DFT results

With HISS, we obtain for SnBaN₂ [P4/nmm] (at the lattice parameters of BaTiN₂) a lowest optical phonon at the zone centre (negative if imaginary) of 96.98 cm⁻¹. Calculations on Ga₂ZnZr [P4/mmm] with DFT-PBEsol yield a lowest optical phonon at the zone centre (negative if imaginary) of 122.8 cm⁻¹. Calculations on Ga₅InN₅Sb [P3m1] with DFT-PBEsol yield a lowest optical phonon at the zone centre (negative if imaginary) of 21.85 cm⁻¹. Calculations on In2AlGaTe4 [I-42m] with PET-MAD-S 1.6 (machine-learned potential) yield a lowest optical phonon at the zone centre (negative if imaginary) of -32.34 cm⁻¹. With MACE-MPA-0 (machine-learned potential), we obtain for Ti4ZnInN2 [P-6m2] a lowest optical phonon at the zone centre (negative if imaginary) of 69.98 cm⁻¹. With hybrid DFT (HSE06), we obtain for LaYCu2O2Te2 [P4mm] a lowest optical phonon at the zone centre (negative if imaginary) of 51.66 cm⁻¹. Calculations on Hg₆SSeTe₄ [P3m1] with DFT (r2SCAN) yield a lowest optical phonon at the zone centre (negative if imaginary) of 14.38 cm⁻¹. Calculations on LiHfNO [Pmmn] with SevenNet-l3i5 (machine-learned potential) yield a lowest optical phonon at the zone centre (negative if imaginary) of 77.66 cm⁻¹. With DFT-PBEsol, we obtain for LuNa₃Br₆ [R3] (at the lattice parameters of Na₃LuCl₆) a lowest optical phonon at the zone centre (negative if imaginary) of 45.70 cm⁻¹. Calculations on TaGa₂AsO₈ [Cmmm] with DFT-PBEsol yield a lowest optical phonon at the zone centre (negative if imaginary) of -76.29 cm⁻¹. Calculations on BaHOBr [P6₃mc] (at the lattice parameters of SrHOBr) with DFT-PBEsol yield a lowest optical phonon at the zone centre (negative if imaginary) of 33.75 cm⁻¹. Calculations on Sc₃CuP₂Te₂ [P4̄m2] with DFT-PBEsol yield a lowest optical phonon at the zone centre (negative if imaginary) of 31.95 cm⁻¹. With hybrid DFT (HSE06), we obtain for PtRu [P4/mmm] (under +5.4% shear between [100] and [001]) a lowest optical phonon at the zone centre (negative if imaginary) of 140.3 cm⁻¹. Calculations on Ga₂V₂Y [I4/mmm] (10 GPa) with DFT (r2SCAN) yield a lowest optical phonon at the zone centre (negative if imaginary) of 160.3 cm⁻¹. Calculations on ordered Zr₀.₂₅Ti₀.₅Hf₀.₂₅O₂ [Cmmm] with DFT-PBEsol yield a lowest optical phonon at the zone centre (negative if imaginary) of -169.3 cm⁻¹. With DFT (r2SCAN), we obtain for Cd₅MgS₆ [P3m1] a lowest optical phonon at the zone centre (negative if imaginary) of 27.05 cm⁻¹, a mean lattice thermal conductivity at 300 K of 9.694 W/(m K), a lattice thermal conductivity across the c axis at 300 K of 11.01 W/(m K) and a mean lattice thermal conductivity at 300 K with a single isotope of each element of 10.09 W/(m K). Calculations on NiCo₃ [Pm3̄m] (6 GPa) with DFT-PBEsol yield a lowest optical phonon at the zone centre (negative if imaginary) of 194.6 cm⁻¹. Calculations on Mn₇Co [Fm3̄m] (at the lattice parameters of CoNi₇) with PET-OMat-S (machine-learned potential) yield a lowest optical phonon at the zone centre (negative if imaginary) of 107.3 cm⁻¹. Calculations on BaSe [P63/mmc] with DFT (r2SCAN) yield a lowest optical phonon at the zone centre (negative if imaginary) of 74.16 cm⁻¹, a mean lattice thermal conductivity at 300 K of 4.815 W/(m K), a lattice thermal conductivity across the c axis at 300 K of 4.506 W/(m K), a lattice thermal conductivity along the c axis at 300 K of 5.432 W/(m K) and a mean lattice thermal conductivity at 300 K with a single isotope of each element of 4.920 W/(m K). Calculations on MgZnSn2Sb4 [I-4] (at 4.5 GPa) with DFT (r2SCAN) yield a lowest optical phonon at the zone centre (negative if imaginary) of 31.72 cm⁻¹. With r2SCAN+D3(BJ), we obtain for YMg₂SbO₆ [R3̄] (at the lattice parameters of Mg₂BiSbO₆) a lowest optical phonon at the zone centre (negative if imaginary) of 149.8 cm⁻¹, a mean electronic relative permittivity of 3.343, a long-wavelength refractive index (mean over directions) of 1.829 and a birefringence (extraordinary less ordinary index) of 0.017. Calculations on wolframite-type MoMgO₄ [P2/c] with BLYP yield a lowest optical phonon at the zone centre (negative if imaginary) of 91.32 cm⁻¹. With DFT (r2SCAN), we obtain for Mg3Pt2Au [P4/mmm] a lowest optical phonon at the zone centre (negative if imaginary) of 60.50 cm⁻¹. With PET-OMAD-S (machine-learned potential), we obtain for Cu2IrZn [P4/mmm] a lowest optical phonon at the zone centre (negative if imaginary) of 124.2 cm⁻¹.